compound & space group & case & functional & remark & result \\
\hline
GaInZn & P4/nmm & - & DFT-PBEsol & without LO-TO splitting & ω$_{max}$(Γ) 170 cm-1 \\
CrF$_6$Sr & R-3 & - & vdW-DF-cx & doubtful: it includes the strain energy of another functional's geometry & ΔH$_f$ -3.2 eV atom⁻¹ \\
LiAgPbF6 & P312 & - & DFT-PBEsol & doubtful & harmonic average of the effective mass of holes over crystal directions 4.542 m_e \\
As$_2$Cr$_3$O$_2$Sr$_2$ & I-4m2 & under biaxial strain of -3% in the (001) plane, other dimensions fixed & DFT-r2SCAN & - & magnetization M 0.4 μB/atom \\
Ti3TaIn2 & P4/mmm & at 7.5 GPa & DFT-HSE06 & - & calculated bandgap energy 0.0 eV \\
CaCd$_2$Pt$_4$Y$_3$ & C2 & - & DFT-HSE06 & - & density of states N(E) averaged over approximately E$_F$ ± 0.2 eV 0.436 states/eV per atom \\
Li$_2$SrTe$_2$ & I4/mmm & - & DFT (LDA) & doubtful & conduction-band effective mass 0.32 m_e \\
AsGa$_5$P$_2$Sb$_2$ & R3m & - & r2SCANh & - & calculated bandgap energy 0.4 eV \\
AlMoTi$_2$ & Fm-3m & - & DFT-PBEsol & - & density of states N(E) averaged over approximately E$_F$ ± 0.2 eV 0.710 states/eV per atom; Fermi-surface average of v$_F$ 3.169 10⁵ m/s; shear modulus (VRH average) 45.71 GPa; Young's modulus E in the Hill approximation 125.2 GPa; C$_{11}$ 214.5 GPa; C$_{12}$ 132.8 GPa \\
Rh2PtNiAl4 & R-3m & - & HISS & - & volume per atom 13 Å3/atom \\
HOScSe & P2$_1$/m & - & DFT-r2SCAN & - & harmonic average of the effective mass of holes over crystal directions 0.665 m_e \\
Hf2GaN & R3m & - & DFT-PBEsol & without LO-TO splitting & ω$_{max}$(Γ) 545 cm-1 \\
ordered Sn$_{0.7}$Si$_{0.3}$ & R3m & - & DFT-PBEsol & - & volume per atom 30 Å3/atom \\
Ag$_2$In$_2$S$_3$Se & C2 & under biaxial strain of +1.5% in the (001) plane, other dimensions fixed & GW (G0W0 from PBE) & - & calculated bandgap energy 1.0 eV \\
Nb$_2$Rh$_3$V & P4/mmm & at the lattice parameters of TaNb$_2$Rh$_3$ & DFT (LDA) & - & density of states N(E) averaged over approximately E$_F$ ± 0.2 eV 1.008 states/eV per atom \\
CaGeSr & F-43m & - & DFT (LDA) & - & lowest zone-centre optic mode frequency (negative when imaginary) 138.9 cm-1 \\
F$_6$SrW & P312 & - & DFT-r2SCAN & - & ΔH$_f$ -3.1 eV atom⁻¹ \\
Al$_2$As$_3$Ga$_5$P$_4$ & R3m & - & DFT-PBEsol & - & C$_{13}$ 38.48 GPa; C$_{33}$ 159.1 GPa; C$_{44}$ 41.03 GPa; Hill-averaged Poisson ratio 0.252; empirically predicted hardness H$_V$ 7.057 GPa; longitudinal sound velocity v$_l$ (polycrystalline) 5.795 km s⁻¹ \\
O$_4$SiTi & I-4 & - & DFT (LDA) & doubtful & conduction-band effective mass 3.41 m_e \\
NNbZr & P4/nmm & at the lattice parameters of NbMoN & vdW-DF3-opt2 & - & density of states N(E) averaged over approximately E$_F$ ± 0.2 eV 0.572 states/eV per atom \\
Ca$_2$NiRhZn & Imm2 & at 6 GPa & DFT-PBEsol & without LO-TO splitting & ω$_{max}$(Γ) 251 cm-1 \\
AuGaSSe & I2$_1$2$_1$2$_1$ & - & SevenNet-0 (machine-learned potential) & doubtful: it relaxed to a cell whose proportions differ from the given one's by over 8% & lowest zone-centre optic mode frequency (negative when imaginary) 31.30 cm-1 \\
AgCd$_2$GaSe$_4$ & I-42m & - & DFT-PBEsol & - & volume per atom 26 Å3/atom \\
CdP$_2$Si & I-42d & at 1 GPa & DFT-r2SCAN & - & relative change in volume ΔV/V$_0$ -1.146 % \\
FeInRh$_2$ & R-3m & +2% (0001) biaxial strain & DFT (LDA) & not the ground state & density of states N(E) averaged over approximately E$_F$ ± 0.4 eV 1.219 states/eV per atom; largest local spin magnetic moment μ$_{spin}$ 3.190 Bohr magnetons \\
Sc3NbO & Pm-3m & - & DFT-PBEsol & without LO-TO splitting & ω$_{max}$(Γ) 412 cm-1 \\
AlAuScZn & F-43m & - & DFT-PBEsol & - & ΔH$_f$ -0.6 eV atom⁻¹ \\
CsIO$_6$Sr$_2$ & R-3 & - & PBEsol+D3(BJ) & without LO-TO splitting & ω$_{max}$(Γ) 707 cm-1 \\
GeS$_4$Si$_3$V$_4$ & I-42m & - & r2SCAN+rVV10 & - & volume per atom 14 Å3/atom \\
Br$_6$In$_2$Pb & R3 & - & r2SCAN+rVV10 & - & calculated bandgap energy 2.2 eV \\
Cd$_3$Se$_4$Sn$_2$Te & R3m & at the lattice parameters of Pb$_3$Sn$_2$Se$_4$Te & DFT-HSE06 & - & calculated smallest valence-to-conduction band gap at the same k-point 0.901 eV \\
PtSSe & C2/m & +2.4% biaxial strain in the (100) plane, other dimensions held & DD-RSH-CAM & - & calculated smallest valence-to-conduction band gap at the same k-point 1.476 eV \\